Computed values

Ge_ad on free-standing ML 2H-MoS₂ was studied in dielectric-dependent range-separated hybrid r2SCAN, where its stable charge state, max. equals 2 e and its lowest stable charge state equals 0.00 e.
the reaction RhH(PF3)4(g) → 1/3 Rh2P(s) + 1/3 Rh(s) + 11/3 PF3(g) + HF(g) was studied in rev-vdW-DF2 (remark: this method missed its lab check, putting depositions too far uphill), where its reaction energy (electronic) equals 1.56 eV, its ΔG_rxn (200 °C, each gas at 1 bar) equals -1.29 eV, its ΔG_rxn (300 °C, each gas at 1 bar) equals -1.85 eV and its ΔG_rxn (400 °C, each gas at 1 bar) equals -2.39 eV.